First-principles data

RPBE gives diffusion of the Si vacancy along the Σ5 (310)[001] symmetric tilt grain boundary in fluorite NiSi2 (remark: not checked against measurements) a segregation energy from the same defect in bulk NiSi2 (negative if bound) of 0.17 eV.